Simulation summary

Q: What does r2SCAN ΔSCF give for a pair made of an Al-for-Zr substitution and a Ta-for-Hf substitution in ordered Hf₀.₅Zr₀.₅O₂ in Pc (polar orthorhombic phase, Hf and Zr in alternate (001) planes, charge -2, atom: Ta with 6 O at 1.98 to 2.19 Å and 1 Zr at 2.91 Å, part of the defect) (remark: such values missed their lab check, which had only other elements; the frozen core may make Ta's shifts 10 to 20% too large)?
A: The Ta 4f XPS chemical shift vs. Ta on the Hf site (q = +1) is -2.54 eV, the initial-state term of ΔE_B(Ta 4f) (reference: Ta on the Hf site, defect charge +1) is -2.11 eV and the Ta 4f XPS shift due to final-state effects (referenced to tantalum substituting for hafnium in the +1 charge state) is -0.43 eV.

Task: estimate the LAK ΔSCF on r2SCAN geometries result for a Ta atom (bonded to 6 N at 1.78 to 2.54 Å; bonded to the added N; in the electrode's outer plane) at interstitial N (2.0 Å into the amorphous SiO2 from the electrode's outer plane) in a stack of amorphous SiO₂ layer between (001)-oriented TaN electrodes with an additional 4.0 oxygen atoms per square nanometre (remark: atoms' shifts narrowly missed their lab check; one small model of the interface; atoms move off their sites).
Answer: Ta 4f core-level shift relative to the same atom in the defect-free structure 0.44 eV

Q: What does r2SCAN ΔSCF give for a pair made of a Ta-for-Zr substitution and an O-site vacancy in m-zirconium(IV) oxide (charge -1, on the O site with 4 Zr at 2.15 to 2.27 Å, atom: Ta with 6 O at 2.01 to 2.22 Å, part of the defect) (remark: such values missed their lab check, which had only other elements; the frozen core may make Ta's shifts 10 to 20% too large)?
A: The Ta 4f XPS chemical shift vs. Ta on the Zr site (q = +1) is -3.15 eV, the initial-state term of ΔE_B(Ta 4f) (reference: Ta on the Zr site, defect charge +1) is -2.25 eV and the Ta 4f XPS shift due to final-state effects (referenced to tantalum substituting for zirconium in the +1 charge state) is -0.90 eV.

Task: estimate the PBEsol ΔSCF on r2SCAN geometries result for a pair made of a Ba-for-Hf substitution and a Ta-for-Hf substitution in monoclinic hafnium(IV) oxide in P2₁/c (charge -1, atom: Ta with 7 O at 1.90 to 2.27 Å, part of the defect) (remark: such values missed their lab check, which had only other elements; the frozen core may make Ta's shifts 10 to 20% too large).
Answer: Ta 4f XPS chemical shift vs. Ta on the Hf site (q = +1) -0.70 eV

Task: estimate the PBEsol ΔSCF on r2SCAN geometries result for Cl on S's site next to Ta on W's site in 2H-WS2 in P63/mmc (2H polytype, at the measured lattice, charge 0, atom: Ta with 5 S at 2.42 to 2.43 Å and 1 Cl at 2.50 Å, part of the defect) (remark: such values missed their lab check, which had only other elements; the frozen core may make Ta's shifts 10 to 20% too large).
Answer: Ta 4f XPS chemical shift vs. Ta on the W site (q = -1) 0.70 eV